Computed values

optB88-vdW gives Hf2 Se4 Ta1 Te2 (space group P3m1, No. 156) a density of states within about 0.4 eV of the Fermi level of 0.340 states/eV per atom.
GAM predicts that a neutral Sn vacancy (site 2 of 3) in CdSn5Te6 (space group C2/m) (36-atom cell, from the pure elements) (remark: doubtful: it includes the strain energy of another functional's geometry) has a defect formation energy of 0.09 eV.
HISS predicts that a film with its surfaces parallel to the (100) planes of Hf1 O8 Ti1 V2 (thickness t ≈ 10 Å (ordered-cell indices), S substitution at the outermost O sites) has a largest spin moment on one atom of 1.541 μB.
DFT-PBEsol gives Cr3 N1(11-20) surface (space group P6322, No. 182) (6.9 Å slab) a work function of 3.81 eV.
HSE06+D3 gives Br1 I1 O2 Y2 (space group P4mm, No. 99) a calculated band gap of 4.51 eV.
HISS predicts that the (110) surface of LiTaIrAl (space group F-43m) (10.8 Å film) (remark: doubtful: it includes the strain energy of another functional's geometry) has a surface energy of 2.79 J/m².
PET-OMat-S (machine-learned potential) predicts that In at the Si position in Fe2 Si1 (space group P-3m1, No. 164) (1/12 substitution) has a substitution energy of 2.92 eV.
HISS gives the (10-10) surface of Ca2SnTe3 (space group P-3m1) (11.6 Å film) a calculated band gap of 1.36 eV.
hybrid DFT (HSE06) gives Zr2Ti2Si3GeTe4 (space group Fmm2) (remark: doubtful: it relaxed to a cell whose proportions differ from the given one's by over 8%) a density of states within about 0.4 eV of the Fermi level of 0.212 states/eV per atom and an energy of mixing from ZrTiGe2Te2 and ZrTiSi2Te2 in the P4mm structure of 2.319 meV/atom.
DFT (r2SCAN) predicts that a neutral Al monovacancy (site 2 of 5) in Al5 Co2 Pt1 Ru2 (space group P4mm, No. 99) (relative to the pure elements, supercell of 40 atoms) has a defect formation energy of 4.34 eV.
DFT (r2SCAN) predicts that neutral antisite Mo on the Hf sublattice (site 3 of 3) in C2 Hf3 Mo1 Si2 (space group P3m1, No. 156) (cell size N_atoms = 32) has a mean outward shift of the defect site's first shell of neighbours of -0.011 Å and a largest shift of a host atom of 0.225 Å.
HISS gives the (10-10) surface of Sc2Co3Ga (space group P63/mmc) (4.3 Å film) (remark: doubtful: it includes the strain energy of another functional's geometry) a surface energy of 1.48 J/m².
DFT (r2SCAN) predicts that a neutral Fe monovacancy in B2 Fe1 Nb2 (space group P4/mbm, No. 127) (relative to the pure elements, supercell of 30 atoms) (remark: doubtful: it includes the strain energy of another functional's geometry) has a defect formation energy of 2.02 eV.
DFT-PBEsol gives Bi at the Ni position in D019 Ni3In (1/18 substitution) a substitution energy of 1.34 eV.
DFT (LDA) gives a free-standing 2D crystal of Ge2 Se1 Te1 (space group Pmc21, No. 26) (number of layers: 2) (remark: doubtful: the cells may differ in a second way, such as a distortion that only some of them made, so their differences needn't come from the stated change) an ionization potential of 4.41 eV.
DFT (r2SCAN) predicts that La1 Pd1 Ru1 Si2(100) surface (space group I-4m2, No. 119) (10.3 Å slab) has a work function of 4.00 eV.
DFT (LDA) gives Pt substituting for Cu in TiNiCuZn (space group F-43m) (1 in 8) (remark: doubtful: it includes the strain energy of another functional's geometry) a substitution energy of -1.36 eV.
SevenNet-l3i5 (machine-learned potential) gives Cu at the Pd position (site 3 of 3) in Ge3 Pd4 Si1 Sr2 (space group P-4m2, No. 115) (1/16 substitution) a substitution energy of 0.85 eV.
r2SCAN+SOC predicts that C at the N position (site 2 of 8) in Hf2 N8 Ti5 Zr1 (space group R3m, No. 160) (doped with 4.17% carbon) has a density of states within about 0.4 eV of the Fermi level of 0.371 states/eV per atom.
DFT-PBEsol predicts that a neutral Ni monovacancy (next to 1 Si and 7 V) in Co1 Ni2 Si3 V3 (space group P3m1, No. 156) (cell size N_atoms = 36) has a density of states within about 0.4 eV of the Fermi level of 0.920 states/eV per atom, a spin polarisation near the Fermi level of 1.34 %, a net spin moment of the cell of 2.296 μB and a largest spin moment on one atom of 1.167 μB.
DFT (r2SCAN) predicts that Au2 Sc1 Sr1 Zn2 (space group C2/m, No. 12) has a volume of 21.5 Å³ per atom.
hybrid DFT (HSE06) gives O3 Pb1 Rb2 (space group Pnma, No. 62) a calculated band gap of 2.77 eV.
optPBE-vdW predicts that Ir3 La2 Ru1(10-10) surface (space group P63/mmc, No. 194) (14.1 Å slab) (remark: doubtful: it includes the strain energy of another functional's geometry) has a surface energy of 1.65 J/m².
DFT-PBEsol gives a neutral Au monovacancy in Au1 Cu2 Sn3 (space group P63/mmc, No. 194) (cell size N_atoms = 36) a mean outward shift of the defect site's first shell of neighbours of -0.132 Å and a largest shift of a host atom of 0.164 Å.
PBEsol+DMFT gives Cr1 Ir5(010) surface (space group Cmmm, No. 65) (5.7 Å slab) a largest lasting moment of a d shell in the paramagnet of 0.677 μB, a largest instantaneous moment of a d shell of 2.099 μB and a mass enhancement of the quasiparticles of 1.203.
DFT (r2SCAN) gives Ga at the Zn position in Mo1 Ta2 Zn1 (space group P4/mmm, No. 123) (1/8 substitution) a substitution energy of -0.55 eV.
hybrid DFT (HSE06) gives Al3 Ga2 P3 Sb2 (space group Imm2, No. 44) a calculated band gap of 1.48 eV.
DFT (r2SCAN) gives Ag at the Cu position in CuAl2O4 spinel (1/4 substitution) (remark: doubtful: the cells may differ in a second way, such as a distortion that only some of them made, so their differences needn't come from the stated change) a density of states within about 0.4 eV of the Fermi level of 0.215 states/eV per atom and a spin polarisation near the Fermi level of -79.07 %.
r2SCAN+D3(BJ)-ATM gives Cu at the Zn position in O5 Si1 Zn2 (space group Cm, No. 8) (1/8 substitution) a net spin moment of the cell of 1 μB and a largest spin moment on one atom of 0.647 μB.
DD-PBE0 predicts that Cl1 H1 I1 K1 (space group Pm, No. 6) has a calculated widest gap near the Fermi level of 6.821 eV and a calculated gap between filled and empty levels of 6.821 eV.
DFT-PBEsol predicts that a (110) film of TiAuZn2 (about 9 Å thick, with Cd for the outermost Zn) has a mean distance to the nearest neighbour of 2.650 Å, a height between the outermost atoms of 8.164 Å and a distance from a replaced site to the nearest atom of the rest of the film of 2.759 Å.
DFT-PBEsol gives Y at the Er position in Au1 Cu4 Er1 (space group F-43m, No. 216) (1/4 substitution) a density of states within about 0.4 eV of the Fermi level of 1.016 states/eV per atom, a spin polarisation near the Fermi level of -53.07 %, a net spin moment of the cell of 7.457 μB and a largest spin moment on one atom of 2.602 μB.